| compound | symmetry | method | result |
|---|---|---|---|
| Mn$_6$AlGe | P4/mmm, No. 123 | PBEsol | ħω_p (majority spin) 2.1 eV; density of states at the Fermi energy in the majority spin channel 0.48 per eV per atom; e–ph coupling parameter λ$_{maj}$ of majority-spin electrons 0.53; transport e-ph coupling strength of majority-spin electrons 0.58; ħω_p (minority spin) 2.3 eV; minority-spin DOS at E$_F$ 0.60 per eV per atom |
| MgZn2-type DyMg$_2$ | - | r²SCAN | plasma frequency along the a axis 3.4 eV; ω$_p$ (E ∥ c) 3.1 eV |
| Y$_2$HfN$_3$ | Immm, No. 71 | PBEsol + spin-orbit coupling | plasma frequency ω$_p$ 5.3 eV; rms Fermi velocity 0.89 ×10⁶ m/s; spin-summed Fermi-level DOS 0.18 per eV per atom; electron–phonon mass-enhancement parameter λ 0.37; transport electron-phonon coupling constant 0.43; phonon energy ħω where cumulative λ$_{tr}$(ω) reaches λ$_{tr}$/2 45 meV |
| A15 V$_3$Ir | - | r²SCAN | plasma frequency ω$_p$ 4.0 eV; rms Fermi velocity 0.44 ×10⁶ m/s; spin-summed Fermi-level DOS 0.42 per eV per atom; electron–phonon mass-enhancement parameter λ 0.23; transport electron-phonon coupling constant 0.24; phonon energy ħω where cumulative λ$_{tr}$(ω) reaches λ$_{tr}$/2 28 meV |
| B2 TiOs | - | PBEsol + spin-orbit coupling | plasma frequency ω$_p$ 4.3 eV; rms Fermi velocity 0.73 ×10⁶ m/s; spin-summed Fermi-level DOS 0.19 per eV per atom; electron–phonon mass-enhancement parameter λ 0.10; transport electron-phonon coupling constant 0.09; phonon energy ħω where cumulative λ$_{tr}$(ω) reaches λ$_{tr}$/2 29 meV |
| Heusler Cu2HfAl | Fm-3m | PBEsol + spin-orbit coupling | plasma frequency ω$_p$ 5.7 eV; rms Fermi velocity 0.76 ×10⁶ m/s; electron–phonon coupling-weighted log-average phonon energy ħω_log 12 meV; λ-weighted rms phonon frequency √⟨ω²⟩ 16 meV; λ⟨(ħω)²⟩ 91 meV²; phonon energy at 50% of the integrated e-ph coupling strength λ 10 meV |
| Ir$_2$ZrIn | I4/mmm, No. 139 | PBEsol + spin-orbit coupling | plasma frequency ω$_p$ 5.0 eV; rms Fermi velocity 0.78 ×10⁶ m/s; electron–phonon coupling-weighted log-average phonon energy ħω_log 13 meV; λ-weighted rms phonon frequency √⟨ω²⟩ 16 meV; λ⟨(ħω)²⟩ 49 meV²; phonon energy at 50% of the integrated e-ph coupling strength λ 13 meV |
| ErCoSi$_2$ | Cmcm, No. 63 | r²SCAN | plasma frequency ω$_p$ 4.8 eV; rms Fermi velocity 0.58 ×10⁶ m/s; electron–phonon coupling-weighted log-average phonon energy ħω_log 19 meV; λ-weighted rms phonon frequency √⟨ω²⟩ 25 meV; λ⟨(ħω)²⟩ 300 meV²; phonon energy at 50% of the integrated e-ph coupling strength λ 17 meV |
| Y$_3$RhAu$_2$In$_3$ | P$\bar{6}$2m, No. 189 | PBEsol + spin-orbit coupling | plasma frequency along the a axis 2.4 eV; ω$_p$ (E ∥ c) 4.8 eV |
| Zr5Al3C | P63/mcm | r²SCAN | plasma frequency ω$_p$ 3.5 eV; rms Fermi velocity 0.36 ×10⁶ m/s; spin-summed Fermi-level DOS 0.69 per eV per atom; electron–phonon mass-enhancement parameter λ 1.20; transport electron-phonon coupling constant 1.36; phonon energy ħω where cumulative λ$_{tr}$(ω) reaches λ$_{tr}$/2 6.3 meV |
| BaIrCuAl$_5$ | Imm2, No. 44 | r²SCAN | plasma frequency ω$_p$ 4.3 eV; rms Fermi velocity 0.74 ×10⁶ m/s; electron–phonon coupling-weighted log-average phonon energy ħω_log 17 meV; λ-weighted rms phonon frequency √⟨ω²⟩ 22 meV; λ⟨(ħω)²⟩ 150 meV²; phonon energy at 50% of the integrated e-ph coupling strength λ 18 meV |
| WNiP$_2$ | P6$_3$/mmc, No. 194 | PBEsol + spin-orbit coupling | plasma frequency along the a axis 3.5 eV; ω$_p$ (E ∥ c) 3.6 eV |
| Ti$_3$B$_4$ | Immm, No. 71 | r²SCAN | plasma frequency along the a axis 5.2 eV; ħω_p,b 3.5 eV; ω$_p$ (E ∥ c) 3.2 eV |
| La$_8$As$_4$PS$_3$ | R$\bar{3}$m, No. 166 | r²SCAN | plasma frequency ω$_p$ 3.8 eV; rms Fermi velocity 0.69 ×10⁶ m/s; spin-summed Fermi-level DOS 0.33 per eV per atom; electron–phonon mass-enhancement parameter λ 0.23; transport electron-phonon coupling constant 0.27; phonon energy ħω where cumulative λ$_{tr}$(ω) reaches λ$_{tr}$/2 16 meV |
| BaPt$_2$Al$_5$ | Immm, No. 71 | PBEsol + spin-orbit coupling | plasma frequency along the a axis 5.4 eV; ħω_p,b 3.6 eV; ω$_p$ (E ∥ c) 4.3 eV |
| AuSb2 | Pa-3 | r²SCAN | plasma frequency ω$_p$ 4.9 eV; rms Fermi velocity 0.79 ×10⁶ m/s; spin-summed Fermi-level DOS 0.38 per eV per atom; electron–phonon mass-enhancement parameter λ 0.39; transport electron-phonon coupling constant 0.40; phonon energy ħω where cumulative λ$_{tr}$(ω) reaches λ$_{tr}$/2 7.4 meV |
| WRu7 | P-6m2 | r²SCAN | plasma frequency ω$_p$ 6.0 eV; rms Fermi velocity 0.47 ×10⁶ m/s; electron–phonon coupling-weighted log-average phonon energy ħω_log 23 meV; λ-weighted rms phonon frequency √⟨ω²⟩ 24 meV; λ⟨(ħω)²⟩ 300 meV²; phonon energy at 50% of the integrated e-ph coupling strength λ 23 meV |
| epsilon-Cu3Sn | Pmmn | r²SCAN | plasma frequency along the a axis 7.7 eV; ħω_p,b 7.5 eV; ω$_p$ (E ∥ c) 7.3 eV |
| Pt$_5$TlSi | P4/mmm, No. 123 | PBEsol + spin-orbit coupling | plasma frequency ω$_p$ 3.9 eV; rms Fermi velocity 0.40 ×10⁶ m/s; spin-summed Fermi-level DOS 0.57 per eV per atom; electron–phonon mass-enhancement parameter λ 0.37; transport electron-phonon coupling constant 0.39; phonon energy ħω where cumulative λ$_{tr}$(ω) reaches λ$_{tr}$/2 9.3 meV |
| Y$_2$B$_3$C$_2$ | Cmmm, No. 65 | r²SCAN | plasma frequency along the a axis 4.5 eV; ħω_p,b 5.5 eV; ω$_p$ (E ∥ c) 4.1 eV |
| Rh$_2$CrSn | I4/mmm, No. 139 | PBEsol | ħω_p for each spin channel 1.6 eV; per-spin electronic density of states D(E$_F$) 0.26 per eV per atom; electron–phonon coupling constant λ for each spin channel 0.25; transport electron-phonon coupling constant for each spin channel 0.28 |
| SrPdGeN | P4/nmm, No. 129 | r²SCAN | plasma frequency along the a axis 3.7 eV; ω$_p$ (E ∥ c) 2.5 eV |
| MAX-phase Ti$_2$GaN | - | r²SCAN | plasma frequency ω$_p$ 3.8 eV; rms Fermi velocity 0.41 ×10⁶ m/s; electron–phonon coupling-weighted log-average phonon energy ħω_log 28 meV; λ-weighted rms phonon frequency √⟨ω²⟩ 37 meV; λ⟨(ħω)²⟩ 410 meV²; phonon energy at 50% of the integrated e-ph coupling strength λ 31 meV |
| BiPtSe | P2$_1$3, No. 198 | PBEsol + spin-orbit coupling | plasma frequency ω$_p$ 3.3 eV; rms Fermi velocity 0.44 ×10⁶ m/s; electron–phonon coupling-weighted log-average phonon energy ħω_log 10 meV; λ-weighted rms phonon frequency √⟨ω²⟩ 13 meV; λ⟨(ħω)²⟩ 85 meV²; phonon energy at 50% of the integrated e-ph coupling strength λ 8.6 meV |